Compound & Symmetry & Case & Functional & Result \\
\hline
intermetallic CoAl$_3$ (0001) surface & P6$_3$/mmc & 3.7 Å film & DFT (LDA) & density of states within about 0.2 eV of the Fermi level 0.815 states/eV per atom; spin polarisation near the Fermi level 51.01 %; largest spin moment on one atom 0.443 μB \\
Ba$_3$Hf$_3$As$_2$P$_4$ & P-1 & - & DFT-r2SCAN & density of states within about 0.4 eV of the Fermi level 0.151 states/eV per atom; shear modulus (Hill average) 46.74 GPa; Young's modulus (Hill average) 115.8 GPa; energy of mixing from BaHfAs2 and BaHfP2 in the R-3m structure 2.301 meV/atom; Poisson's ratio (Hill average) 0.239; longitudinal speed of sound in a polycrystal 4.511 km/s \\
KCd2Zn2As3 & R-3m & (11-20) surface, 8.4 Å film & HSE12 & electron affinity 3.14 eV \\
intermetallic Pd$_3$CuGa$_2$ & C2/c & gold on the copper site (Au$_{Cu}$), 1 in 4 & DFT-PBEsol & density of states within about 0.4 eV of the Fermi level 0.261 states/eV per atom \\